Calculated properties

compound & space group & functional & remark & energy relative to the composition-weighted average of Ti₃TaN and Zr₃TaN in their Pm-3m forms [meV per atom] \\
\hline
Zr5TiTa2N2 & I4/mmm & HSE06 hybrid DFT & doubtful: the cell and its end members may not have kept one structure & 17.68 \\